DFT results

Task: estimate the r2SCAN meta-GGA result for crystalline Ti3AlN4 on amorphous HfO2 with 2 O/nm² between them (remark: a learned potential made the glass; this method failed its lab check).
Answer: effective gate work function φ$_{m}$,eff 4.145 eV

Q: What does HSE06 hybrid DFT give for H as an interstitial at the interface of Ge on Si(001) (1.69×10¹⁴ per cm²)?
A: The E$_{seg}$ (from bulk Si) is -0.09 eV, the E$_{seg}$ (from bulk Ge) is -0.25 eV and the partition energy ΔE$_{part}$ (in Ge relative to in Si) is 0.16 eV.

Task: estimate the r²SCAN+rVV10 result for α-MoGe$_{2}$(001)/tetragonal Ca$_{4}$Sb$_{2}$O(001).
Answer: shortest interatomic distance across the interface 2.64 Å and interface dipole 1.56 eV

Task: estimate the r²SCAN+rVV10 result for the SnS monolayer/Pb(100) interface.
Answer: unrelaxed interfacial cleavage energy 0.438 J/m2, monolayer–substrate separation 3.187 Å, contact work function 3.945 eV and VL shift on addition of the two-dimensional layer 0.009 eV

Q: What does r2SCAN meta-GGA give for H-terminated diamond(110) with a ScCu overlayer?
A: The interfacial energy is 0.46 J/m2.

Q: What does r²SCAN+rVV10 give for monolayer GeSe on Al(100)?
A: The unrelaxed interfacial cleavage energy is 0.688 J/m2, the monolayer–substrate separation is 2.80 Å, the contact work function is 4.412 eV and the VL shift on addition of the two-dimensional layer is -0.090 eV.

Q: What does r²SCAN with HSE06 band edges give for a-SiO$_{2}$ with a Cu$_{3}$Ta metal gate (remark: a learned potential made the glass; doubtful)?
A: The p-type barrier height is 5.198 eV.

Task: estimate the r²SCAN+rVV10 with HSE06 band edges result for orthorhombic W$_{2}$C(010) on top of orthorhombic Ag$_{2}$GeO$_{3}$(010) (remark: this method failed a lab check: a barrier's change between two metals on one substrate).
Answer: n-type barrier height 0.14 eV and p-type barrier height 1.10 eV